Compound & Theory & Mean atomic volume [Å3/atom] \\
\hline
murdochite-type Mg6MnO8 & MACE-MPA-0 (machine-learned potential) & 10.3 \\